r²SCAN gives NiCu2Au in I-4m2 a small-sphere absorption in water over the 400–700 nm range of 18 μm²/μm³ and a small-sphere absorption in water over the 700–1350 nm range of 5.0 μm²/μm³.
r²SCAN predicts that Sr5In2Al3Sn in P-6m2, #187 has a small-sphere absorption in water over the 400–700 nm range of 17 μm²/μm³ and a small-sphere absorption in water over the 700–1350 nm range of 4.4 μm²/μm³.
r2SCAN+rVV10 predicts that Sr2Ag3AuSb4 in P-4m2 has a small-sphere absorption in water over the 400–700 nm range of 14 μm²/μm³ and a small-sphere absorption in water over the 700–1350 nm range of 9.4 μm²/μm³.
r²SCAN gives Sc2NiGe in P21/m a small-sphere absorption in water over the 400–700 nm range of 18 μm²/μm³ and a small-sphere absorption in water over the 700–1350 nm range of 4.8 μm²/μm³.